First-principles data

Task: estimate the PET-OMat-S (machine-learned potential) result for RbAg4In6 (P-6m2) (at 4 GPa).
Answer: volume 23.3 Å3/atom

Task: estimate the PBE result for ordered Sn0.125Ge0.125Si0.75 (R3m).
Answer: shear modulus (VRH average) 51.60 GPa, E_VRH 126.1 GPa, second-order elastic constant C11 150.6 GPa, second-order elastic constant C12 41.96 GPa and second-order elastic constant C13 34.41 GPa